Simulation summary

formula  symmetry  case  theory  remark  result
YGaIn4N6  P3, trigonal  -  HSE06@PBE  -  calculated energy gap 1.58 eV
V2Ti3  R-3m, rhombohedral  -  MACE-MPA-0 (machine-learned potential)  -  min. optical phonon freq. at Γ (imag. as negative) 92.56 1/cm
Fe6NiCo  Cmmm, orthorhombic  -  PET-OMat-S (machine-learned potential)  without LO-TO splitting  highest phonon wavenumber at q = 0 (without LO–TO splitting) 299 1/cm
Ni12Zr2Si7  P-3, trigonal  -  MACE-MPA-0 (machine-learned potential)  -  single-crystal elastic constant C44 87.64 GPa; VRH Poisson's ratio 0.315; polycrystalline longitudinal elastic wave velocity vl 6.072 km s⁻¹; S-wave velocity of the polycrystalline material 3.156 km s⁻¹; ΘD (elastic) 451.9 K
SiSe2  Ibam, orthorhombic  +1.5% axial strain in the [100] direction  DFT-LDA  -  direction-averaged hole mass mh (harmonic mean) 1.515 m_0
CdZn2Sn3S3Se3  Cm, monoclinic  -  HSE06 hybrid DFT  -  density 4.695 g cm⁻³; average nearest-neighbor distance ⟨dNN⟩ 2.521 Å; a-axis lattice constant 15.16 Å; lattice constant b 4.104 Å; c 10.61 Å; β (conventional cell) 92.41 °
ordered Y3Sc0.5In0.5N4  P2/m, monoclinic  ε_biax = -1.5% in the (100) plane  r2SCAN meta-GGA  -  a-axis lattice constant 5.980 Å; lattice constant b 3.364 Å; c 11.07 Å; density 6.087 g cm⁻³; average nearest-neighbor distance ⟨dNN⟩ 2.365 Å; d_min(Sc–first shell) 2.297 Å
Ni5Ru4  I4/mmm, tetragonal  using the Ru4Ir5 cell parameters  DFT (PBEsol)  -  single-crystal elastic constant C13 63.16 GPa; single-crystal elastic constant C33 221.2 GPa; single-crystal elastic constant C44 93.11 GPa; highest spin magnetic moment among all atomic sites 0.581 μB; VRH Poisson's ratio 0.208; polycrystalline longitudinal elastic wave velocity vl 4.698 km s⁻¹
AgF2  Immm  +1.5% biaxial strain in the (010) plane  r2SCAN+D3(BJ)  doubtful  lattice constant b 4.346 Å; perpendicular strain ε⊥ along the (010) normal -2.175 %
Zr8Co6PdPt  P2/m  -  r2SCAN meta-GGA  -  enthalpy of formation -0.43 eV per atom
CuY2O4  I4/mmm, tetragonal  -  DFT (PBEsol)  -  average volume per atom 12.1 A^3/atom
Sn2HfTe6  C2/m, monoclinic  -  r2SCAN+rVV10  doubtful  density of states within about 0.2 eV of the Fermi energy 0.420 states/eV per atom
In4Au5AgSb4  P-1, triclinic  -  revTPSS  -  density of states within about 0.4 eV of the Fermi energy 0.383 states/eV per atom
Zr2La2S7  Fd-3m, cubic  -  HSE06 hybrid DFT  -  calculated minimum direct band gap 2.311 eV
InSnCrCl6  P3  +3% shear strain between [1-100] and [11-20]  rVV10  -  total magnetic moment per atom 0.33 μB/atom
ordered Ge2Si2H3Cl5  P-1, triclinic  -  rVV10  -  min. optical phonon freq. at Γ (imag. as negative) 34.95 1/cm
Ga4P3Bi  I-42m, tetragonal  -  r2SCAN meta-GGA  -  GH 47.10 GPa; Hill-averaged Young's modulus 116.0 GPa; single-crystal elastic constant C11 117.0 GPa; single-crystal elastic constant C12 49.73 GPa; single-crystal elastic constant C13 49.69 GPa
V2WSi6  C222  -  HSE06 hybrid DFT  -  average volume per atom 12.7 A^3/atom
InCo6Sb  P4/mmm, tetragonal  -  r2SCAN meta-GGA  doubtful  enthalpy of formation 0.20 eV per atom
Pd2PtNiSi4  Amm2  -  r2SCAN meta-GGA  -  density 8.825 g cm⁻³; average nearest-neighbor distance ⟨dNN⟩ 2.401 Å; a-axis lattice constant 3.393 Å; lattice constant b 6.549 Å; c 9.804 Å; ⟨d⟩ from the Pd site to its 11 NNs 2.697 Å
ordered Sn0.5Si0.5Pb3  Amm2, orthorhombic  -  TASK  -  density of states within about 0.2 eV of the Fermi energy 0.444 states/eV per atom
CClN  I4mm, tetragonal  at 1.5 GPa  HSE06+D3  -  electron effective mass 1.10 m_0
Ag5FBr4  I4/mmm  -  r2SCAN meta-GGA  -  electron effective mass 0.25 m_0
Mg3SSeTe  Imm2  -  BLYP+D3(BJ)  -  ΘD (elastic) 235.9 K
ordered Cd0.25Hg0.25Zn0.5Te  Amm2, orthorhombic  Cm ordered phase, 46% dissimilar pairs  PBEsol+D3(BJ)  doubtful: it includes the strain energy of another functional's geometry  enthalpy of formation -0.21 eV per atom
WCl6  R-3  at 4.5 GPa  DFT-LDA  -  calculated energy gap 1.33 eV
MgRuGa  Amm2  -  HISS  -  density of states within about 0.2 eV of the Fermi energy 0.255 states/eV per atom
Al5Ir2Co2Rh  P4/mmm, tetragonal  -  HSE06 hybrid DFT  doubtful  single-crystal elastic constant C44 133.9 GPa; VRH Poisson's ratio 0.229; polycrystalline longitudinal elastic wave velocity vl 6.098 km s⁻¹; S-wave velocity of the polycrystalline material 3.615 km s⁻¹; ΘD (elastic) 510.6 K
ordered K0.5Rb2.5AuBr2  C2/m, monoclinic  -  r2SCAN+SOC  doubtful  electron effective mass 0.80 m_0
Bi3SbTe6  R-3m, rhombohedral  at 2 GPa  r2SCAN+rVV10  -  dilatation ΔV/V -5.302 %
PtSn2Se6  P-3m1, trigonal  using the Sn2PtS6 cell parameters  BEEF-vdW  -  bulk modulus B 41 GPa
InLu3C  Pm-3m, cubic  -  r2SCAN meta-GGA  -  density of states within about 0.2 eV of the Fermi energy 0.095 states/eV per atom